compound & space group & method & result \\
\hline
rhombohedral Mn$_2$O$_{24}$P$_6$SbTi$_3$ & R3, #146 & r²SCAN+U & spacing between the uppermost valence band and the next one of like spin 0.87 eV; absolute VBM↑–VBM↓ separation 0.86 eV \\
trigonal CoHPuSb & P3m1, #156 & DFT-r2SCAN & spacing between the uppermost valence band and the next one of like spin 0.01 eV \\
Mn3(PO4)2 & P21/c & r²SCAN+U & spacing between the uppermost valence band and the next one of like spin 0.00 eV \\
monoclinic CuH$_4$O$_{12}$S$_2$Tb$_2$ & P2$_1$/c, #14 & DFT-r2SCAN & spacing between the uppermost valence band and the next one of like spin 0.53 eV \\
orthorhombic barium iron titanium oxide (Ba$_3$Fe$_2$TiO$_8$) & Ama2, #40 & r²SCAN+U & spacing between the uppermost valence band and the next one of like spin 0.00 eV \\
orthorhombic Cl$_2$Cr$_2$O & Fddd, #70 & r²SCAN+U & spacing between the uppermost valence band and the next one of like spin 0.26 eV \\
trigonal plutonium manganese beryllium hydride (PuMnBe$_2$H$_8$) & P-31m, #162 & DFT-r2SCAN & spacing between the uppermost valence band and the next one of like spin 0.44 eV \\
monoclinic H$_2$Mn$_3$O$_{16}$P$_4$Pb$_2$ & P2$_1$/c, #14 & r²SCAN+U & spacing between the uppermost valence band and the next one of like spin 0.00 eV \\
tetragonal rubidium copper manganese sulfide (RbCuMnS$_2$) & I-4m2, #119 & DFT-r2SCAN & spacing between the uppermost valence band and the next one of like spin 0.06 eV \\
Fe9(PO4)8 & P-1 & r²SCAN+U & spacing between the uppermost valence band and the next one of like spin 0.79 eV; absolute VBM↑–VBM↓ separation 0.40 eV \\
monoclinic F$_2$Fe$_2$O$_8$PbV$_2$ & C2/m, #12 & r²SCAN+U & spacing between the uppermost valence band and the next one of like spin 0.00 eV \\
tetragonal Li$_2$CeCmMo$_4$O$_{16}$ & P-4, #81 & r²SCAN+U & spacing between the uppermost valence band and the next one of like spin 2.13 eV; absolute VBM↑–VBM↓ separation 2.78 eV \\